{"formula": "Sc₂TiN₃", "sg": "I4/mmm, #139", "xc": "r2SCAN", "magnetic moment [μB/atom]": 0.00}
{"formula": "In₅Cr₃O₁₂", "sg": "I2₁3, #199", "xc": "r2SCAN+U", "minimum energy spacing between the highest and second-highest valence bands near the band edge [eV]": 0.00, "mh* along the lightest direction [m0]": 34.14, "largest principal effective mass of holes [m0]": 34.14, "energy separation to the next band at the valence band maximum [eV]": 0.10, "splitting between the spin-up and spin-down conduction band minima [eV]": 0.11, "energy separation between the VBM and the opposite-spin valence band edge [eV]": 0.90}
{"formula": "2H-LiTaSe₂", "xc": "r2SCAN", "calculated bandgap [eV]": 0.80}
{"formula": "BaPt₂S₄", "sg": "Pnma, #62", "case": "temperature: 300", "xc": "Boltzmann equation in PET-MAD, on a structure that the potential relaxed and DFT didn't", "wave-like tunneling fraction of κL at 300 K from the Boltzmann transport equation with a machine learning potential [%]": 2, "relative weight of the four-phonon channel in the scattering of phonons that carry heat, from MLIP-based Boltzmann transport at 300 K [%]": 5, "mean free path above which phonons carry half of the heat at 300 K (Boltzmann transport, machine-learned potential) [nm]": 42.7}
{"formula": "Zn₂SbBF₄", "sg": "P2₁2₁2₁, #19", "xc": "G₀W₀@r2SCAN, before the exciton", "one-shot GW bandgap before subtracting the exciton binding energy [eV]": 4.15}
{"formula": "KBi₂SbO₆", "sg": "R3, #146", "xc": "r2SCAN", "magnetic moment [μB/atom]": 0.00}
{"formula": "Mg₂PaN₃", "sg": "C2/m, #12", "xc": "r2SCAN", "magnetic moment [μB/atom]": 0.00}
{"formula": "ordered BaBr₀.₅Cl₁.₅", "sg": "Pn3̄m, #224", "xc": "r2SCAN+rVV10", "formation enthalpy [eV per atom]": -2.88}